Simulation summary

[r²SCAN+rVV10] monolayer CuInP2S6 in the CuInP2S6-type structure, at -1% biaxial strain, uniform polarization reversal at fixed lattice, at the transition state (remark: not checked against measurements): shortest In-S distance (In with 6 neighbors) = 2.60 Å, longest In-S distance (In with 6 neighbors) = 2.72 Å, shortest Cu-S distance (Cu with 6 neighbors) = 2.35 Å, longest Cu-S distance (Cu with 6 neighbors) = 3.07 Å
[r²SCAN+rVV10] clean Ir(111) slab, etch step CF4(g) → CF3 (on 1 Ir) + F (on 1 Ir) (CF4 breaking its C-F bond), 1.02 nm² supercell (remark: not checked against measurements): activation barrier (from the adsorbed state) = 2.15 eV, transition-state energy (relative to the separated reactants) = 1.89 eV, reverse barrier = 2.19 eV, overall barrier (largest rise from any state to a later one) = 2.15 eV
[r2SCAN] alpha-aluminum oxide (R-3c), Cr replacing Al (CrAl), M_tot = 3 μ_B at q = 0, M_tot = 4 μ_B at q = -1 (remark: from an extrapolated curve; such barriers missed their lab check, and real ones can be far lower): classical capture barrier from the configuration-coordinate curves (electron capture at charge 0) = 0.00 eV
[r2SCAN] Si (Fd-3m) with Te on 0.781% of the Si sites (3.9×10²⁰ cm⁻³), periodic array of neutral dopants, at the undoped r2SCAN lattice (remark: not checked against measurements): change from spin-orbit coupling in the Fermi level's depth in the band (undoped host with as many electrons in rigid bands) = 0.000 eV
[r²SCAN+rVV10//rev-vdW-DF2] CH3OH adsorbed on the Si-terminated C54 TiSi2(111) surface (remark: the same calculation in rev-vdW-DF2 missed its lab check): adsorption energy (negative if bound) = -0.56 eV, formation energy (against CH4(g), H2O(g) and H2(g)) = 0.72 eV
[rev-vdW-DF2] free-standing phosphorene monolayer with F at one P site (remark: such values missed their lab check): transition level above valence band (0/-1) = 1.22 eV, transition level below conduction band (0/-1) = -0.43 eV, transition level relative to the vacuum level (0/-1) = -3.94 eV
[optB88-vdW//rev-vdW-DF2] reaction 3 Mo(PF3)6(g) + SiH3N(CH3)2(g) → Mo3Si(s) + 18 PF3(g) + CH3NCH2(g) + 2 H2(g) (remark: this method missed its lab check, putting depositions too far uphill): electronic reaction energy = 9.75 eV, reaction free energy with each gas at 1 bar (200 °C) = -4.80 eV, reaction free energy with each gas at 1 bar (300 °C) = -7.51 eV, reaction free energy with each gas at 1 bar (400 °C) = -10.17 eV
[r2SCAN] zinc-blende GeSi (F-43m), Br on Ge's site (remark: a lower state may be missing): unpaired electrons (charge +1) = 0.0, unpaired electrons (charge 0) = 1, local moment on the Br atom (charge 0, in its PAW sphere) = 0.07 μB
[LC-ωPBE-D3(BJ)/SMD//B3LYP-D4] Ge wet-etch step modeled by Ge-Ge cleavage of the Ge(GeH3)F2-GeH3 cluster with F⁻(aq), plus 3 explicit H2O, etchant conc. 1 M, proceeding associatively (remark: this method missed its lab check; the change with temperature is unreliable; B3LYP-D4 and ωB97M-V disagree, so the saddle may be misplaced; ωB97M-V's barriers for Ge and SiGe are far above those from measured etch rates): log10 of the Eyring rate per bond in s⁻¹ (80 °C, 1 mol/L of etchant) = -10.7
[ωB97X-D3(BJ)] gaseous Mn(CO), name: carbonylmanganese: harmonic wavenumber (mode 1 of 3 in ascending order) = 22 cm-1, harmonic wavenumber (mode 2 of 3 in ascending order) = 48 cm-1, harmonic wavenumber (mode 3 of 3 in ascending order) = 2238 cm-1
[r²SCAN+rVV10] polar Pca2₁ phase of Hf0.5Zr0.5O2 with 3.12 cat.% Mg and compensating vacancies on 1.56% of O sites, (111)-oriented film, ε = +3% (biaxial), one Zr16Hf15MgO63 special quasirandom structure, monodomain, x1 along the long cell axis, x3 along P referenced to fluorite (remark: not checked against measurements): piezoelectric constant d33,f of a clamped film (along its normal) = 3.42 pm/V
[scalar-relativistic LDA] Rb + Xe system (two neutral atoms in free space), lowest-energy state found, separate α and β spatial orbitals (remark: unlike r2SCAN's): net number of unpaired spins (0.5 Å apart) = 3, net number of unpaired spins (1.1 Å apart) = 1
[RPBE on rescaled r²SCAN geometries] copper dialuminide (I4/mcm), unsupported nanowire of diameter 0.62 nm with its axis along [110], made, 18 atoms per unit cell, composition Al12Cu6, T = 300 K, transport along the wire axis (remark: not checked against measurements; run without spin, though it may be magnetic): ballistic conductance = 5.13 G₀, ballistic conductance per cross-sectional area = 1.25 ×10¹⁵ S/m², ratio to the bulk's ballistic conductance per area = 1.42, ratio to the bulk's conductivity (at the same constant relaxation time) = 1.13
[ωB97M-V//ωB97X-D3(BJ)] gaseous TiCl2I, name: dichloroiodotitanium: Ti 3d share of the orbital emptied by vertical ionization = 81 %, Ti 4s share of the orbital emptied by vertical ionization = 9 %, share of the orbital emptied by vertical ionization that lies outside the free atoms' occupied shells = 6 %, root-mean-square radius of the orbital emptied by vertical ionization = 1.1 Å
[scalar-relativistic PBE0] an isolated pair of neutral Al and Pb atoms, lowest electronic state found, relative to the separate atoms (remark: not checked against measurements; lacks spin-orbit coupling, which matters here): interaction energy (1.6 Å apart) = 11.24 eV, interaction energy (1.8 Å apart) = 4.314 eV, interaction energy (2 Å apart) = 0.971 eV, interaction energy (2.2 Å apart) = -0.870 eV, interaction energy (2.4 Å apart) = -1.783 eV
[r²SCAN-D4/SMD//B3LYP-D4 with no outer waters and a literature proton hydration energy] aqueous half-reaction [Fe(CN)4(H2O)2]⁻ + e⁻ ⇌ [Fe(CN)4(H2O)2]²⁻, ligand, in any protonation state: cyanide (remark: the same calculation in ωB97M-V/SMD missed its lab check; the method's mean absolute error on like measurements is 0.26 V; a species may have a lower form): standard reduction potential vs SHE = 0.20 V
[rev-vdW-DF2] decomposition of adsorbed Al(N(CH3)2)Cl2 to adsorbed AlCl2 and N(CH3)2 on aluminum-terminated RuAl(100) (remark: this method missed its lab check): activation barrier from the adsorbed reactant = 1.30 eV, energy of the transition state relative to the gas-phase reactant = -1.60 eV
[r2SCAN] N_O substitution in the Mo(110)/amorphous Al2O3/Mo(110) sandwich containing 6.2 extra O per nm², 1.0 Å from the outermost atomic plane of the electrode at interface 1, coordinated by 1 Al and 3 Mo, 8.9×10¹³ cm⁻² (remark: one site in one model; the defect moves or rebonds away from this site; includes a wider rearrangement of the stack; not checked against measurements): formation energy at the electrode's Fermi level (against N2 molecules and O2 molecules) = 2.16 eV
[harmonic transition-state theory on rev-vdW-DF2] SiClN(CH3)2* → N(CH3)2* + SiCl* on the Sc/Si-terminated ScSi(010) surface (lattice parameters c < a < b) (remark: this method missed its lab check on barriers; a bond is so stretched that an adsorbate may be little more than its pieces; a reactant or product has no intact minimum; further bonds break past the saddle): log10 of the backward rate constant in s⁻¹ (300 °C, per site at unit coverages) = -0.3
[PBEsol ΔSCF on r²SCAN+rVV10 geometries] hydroxyl-covered anatase TiO2(001) with a terminal OH density of 4.7 × 10¹⁴ cm⁻², N atom (in C6H18N3Ti; bonded to 2 C and Ti; one of 3 alike) of the adsorbed product of the step O-H* + Ti(NMe2)4 → O-Ti(NMe2)3* + HNMe2, adsorbate coverage of 0.78 per nm² (remark: not checked against measurements; the real surface's full reconstruction is left out; the product may have lower forms): core-level N 1s binding-energy shift (relative to N bonded to 2 C and Ti in gaseous Ti(NMe2)4) = 0.23 eV
[optB88-vdW//r²SCAN+rVV10] Mo(110) (clean surface), reaction Ru(tmm)(CO)3 → Ru(tmm)(CO)2* + CO* (Ru(tmm)(CO)3 = tricarbonyl(trimethylenemethane)ruthenium) at a full inhibitor layer of acetylacetone (enol) (bound by Hacac → C5H7O2* + ½ H2; 3.3 per nm²), less one molecule per cell,, surface cell area 1.54 nm² (remark: not checked against measurements): reaction energy (from the separated reactants to the adsorbed products) = -0.91 eV
[rev-vdW-DF2] cyclo[C(CHC)CH(O)CHCCHCH] adsorbed on Ru(10-11) (remark: this method missed its lab check): formation energy (against CH4(g), H2O(g) and H2(g)) = 6.80 eV
[DD-PBE0 on HSE06 geometries] IGZO (P2/m), F–Li complex (FO–LiZn), Ga and Zn ordered in rows, charge +1, spin 1/2, on the O site with 3 In and 1 Zn at a mean 2.12 Å, about Cs symmetry, nucleus: In with 6 O at 2.14 to 2.24 Å, 4.58 Å from the atom with the most spin, mean of 2 alike (remark: the sign means little, as η is near 1): quadrupole coupling eQVzz/h of ¹¹⁵In = 164 MHz
[HSE06+rVV10 on r²SCAN+rVV10 geometries] W single atom + V_Se(top) in free-standing 1H-MoSe2 monolayer (remark: the same calculation in r2SCAN+rVV10 missed its lab check; a lower state that displaces an atom of the sheet isn't counted): binding energy (at its deepest site, against the free atom, positive if bound) = 5.38 eV, energy relative to an adatom on the pristine sheet (at its deepest site) = -3.81 eV